* majindeite (Mg2Mo3O8), V_Mo: r2SCAN with HSE06 band edges unpaired electron count at charge +2 0.00, unpaired electron count at charge +1 1, unpaired electron count at charge 0 0.00, unpaired electron count at charge -1 1, unpaired electron count at charge -2 0.00
* orthorhombic SbO(AsO4) [P2_12_12_1], N_O, site at 0.19 0.02 0.81, multiplicity 4, Wyckoff letter a: r2SCAN with HSE06 band edges (remark: further charges may be stable) unpaired electron count at charge 0 1, unpaired electron count at charge -1 0.00
* monoclinic BaMg3TiN4 [Cm], La_Ba: r2SCAN with HSE06 band edges (remark: further charges may be stable) unpaired electron count at charge +1 0.00, unpaired electron count at charge 0 1
* monoclinic BaY4Si5O17 [P2_1/m], Ba_Y, 4f position, fractional coordinates 0.35, 0.66, 0.02: r2SCAN with HSE06 band edges (remark: further charges may be stable) unpaired electron count at charge 0 1, unpaired electron count at charge -1 0.00
* GeSi3 [P-4m2], In on Ge's site: r2SCAN with HSE06 band edges unpaired electron count at charge 0 1, unpaired electron count at charge -1 0.00
* triclinic LiGeSe2 [P-1], I_Se, atomic position 2i: 0.26, 0.66, 0.07: r2SCAN with HSE06 band edges unpaired electron count at charge +1 0.00, unpaired electron count at charge 0 1, unpaired electron count at charge -1 0.00
* monoclinic Ag2Ga2TeSe3 [C2], Fe_Ga: r2SCAN+rVV10 with HSE06 band edges unpaired electron count at charge 0 5, unpaired electron count at charge -1 4
* Mg6SeS5 [C2/m], S on Se's site: r2SCAN with HSE06 band edges unpaired electron count at charge +1 1, unpaired electron count at charge 0 0.00
* Pb2ZrTiO6 [R3m], Cu on Ti's site: r2SCAN with HSE06 band edges unpaired electron count at charge -1 2, unpaired electron count at charge -2 1, unpaired electron count at charge -3 0.00
* α-CaF2, F_i: r2SCAN with HSE06 band edges unpaired electron count at charge +1 0.00, unpaired electron count at charge 0 1, unpaired electron count at charge -1 0.00
* zinc blende InP, Zr_In: r2SCAN+rVV10 with HSE06 band edges (remark: further charges may be stable) unpaired electron count at charge +1 0.00, unpaired electron count at charge 0 1
* Lu2Sn2O7 [Fd-3m], Sn vacancy: r2SCAN with HSE06 band edges unpaired electron count at charge -2 0.00, unpaired electron count at charge -3 1, unpaired electron count at charge -4 0.00
* orthorhombic MgSeO4 [Cmcm], Cu_Mg: r2SCAN with HSE06 band edges unpaired electron count at charge +1 2, unpaired electron count at charge 0 1, unpaired electron count at charge -1 0.00
* alpha-PbO2-type MgF2, Zn_Mg: r2SCAN with HSE06 band edges (remark: further charges may be stable) unpaired electron count at charge +1 1, unpaired electron count at charge 0 0.00, unpaired electron count at charge -2 0.00
* Ca4P6O19 [P-1], N on O's site, site 2i at 0.39 0.73 0.72: r2SCAN with HSE06 band edges unpaired electron count at charge +1 0.00, unpaired electron count at charge 0 1, unpaired electron count at charge -1 0.00
* Ag2MgSiSe3S [Cm], S vacancy: r2SCAN with HSE06 band edges unpaired electron count at charge +2 0.00, unpaired electron count at charge 0 0.00, unpaired electron count at charge -1 1
* BaP3 [C2/m], Se on P's site, site 8j at 0.08 0.27 0.71: r2SCAN+rVV10 with HSE06 band edges unpaired electron count at charge +1 0.00, unpaired electron count at charge 0 1, unpaired electron count at charge -1 0.00
* monoclinic NaVO2F2 [P2_1], v_O, site at 0.22 0.04 0.56, multiplicity 2, Wyckoff letter a: r2SCAN with HSE06 band edges (remark: further charges may be stable) unpaired electron count at charge +2 0.00, unpaired electron count at charge +1 1
* anorpiment (As2S3) [P-1], Ge_As, atomic position 2i: 0.06, 0.14, 0.33: r2SCAN+rVV10 with HSE06 band edges unpaired electron count at charge +1 0.00, unpaired electron count at charge 0 1, unpaired electron count at charge -1 0.00
* monoclinic C9H5N3 [P2_1/c], V_H, on the 4e position, fractional coordinates 0.16, 0.6, 0.57: r2SCAN+rVV10 with HSE06 band edges unpaired electron count at charge +1 0.00, unpaired electron count at charge 0 1
* monoclinic LaBiO4 [C2/c], La_Bi: r2SCAN with HSE06 band edges unpaired electron count at charge +2 0.00, unpaired electron count at charge +1 1, unpaired electron count at charge 0 0.00, unpaired electron count at charge -2 0.00
* perovskite LaYO3, Cl_O, Wyckoff position 8d at (0.19, 0.57, 0.69): r2SCAN with HSE06 band edges (remark: further charges may be stable) unpaired electron count at charge +1 0.00, unpaired electron count at charge 0 1, unpaired electron count at charge -1 0.00
* monoclinic Na2S2O3 [P2_1/c], F_O, on the 4e position, fractional coordinates 0.16, 0.7, 0.12: r2SCAN with HSE06 band edges unpaired electron count at charge +1 0.00, unpaired electron count at charge 0 1, unpaired electron count at charge -1 0.00
* trigonal Bi2In4S9 [P-3c1], S_Bi: r2SCAN with HSE06 band edges unpaired electron count at charge +1 0.00, unpaired electron count at charge 0 1, unpaired electron count at charge -1 0.00, unpaired electron count at charge -3 0.00
* CrVO4-type InPO4, Zn_In: r2SCAN with HSE06 band edges (remark: further charges may be stable) unpaired electron count at charge 0 1, unpaired electron count at charge -1 0.00
* monoclinic Sr2Hf3O8 [C2/m], O_i: r2SCAN with HSE06 band edges unpaired electron count at charge +2 0.00, unpaired electron count at charge +1 1, unpaired electron count at charge 0 0.00, unpaired electron count at charge -1 1, unpaired electron count at charge -2 0.00
* rhombohedral La2OSeF2 [R-3m], V_O: r2SCAN with HSE06 band edges (remark: further charges may be stable) unpaired electron count at charge +2 0.00, unpaired electron count at charge +1 1, unpaired electron count at charge 0 2, unpaired electron count at charge -2 2
* monoclinic GeNb2O6 [Cc], Ti_Nb, site at 0.16 0.25 0.38, multiplicity 4, Wyckoff letter a: r2SCAN with HSE06 band edges unpaired electron count at charge +1 0.00, unpaired electron count at charge 0 1, unpaired electron count at charge -1 0.00
* KAuS5 [Ibam], Cl on S's site, site 8j at 0.07 0.16 0: r2SCAN with HSE06 band edges unpaired electron count at charge +1 0.00, unpaired electron count at charge 0 1, unpaired electron count at charge -1 2
* Ga2SiSe [I-42d], Si on Ga's site: r2SCAN with HSE06 band edges unpaired electron count at charge +1 0.00, unpaired electron count at charge 0 1, unpaired electron count at charge -1 0.00
* rhombohedral Sr2Zr7O16 [R-3], V_Zr, at (0.0, 0.37, 0.89), Wyckoff 18f: r2SCAN with HSE06 band edges unpaired electron count at charge +3 1, unpaired electron count at charge +2 0.00, unpaired electron count at charge +1 1, unpaired electron count at charge 0 2, unpaired electron count at charge -1 1, unpaired electron count at charge -2 0.00
* wurtz-stannite AgCd2GaS4, Ag_Cd: r2SCAN with HSE06 band edges unpaired electron count at charge 0 1, unpaired electron count at charge -1 0.00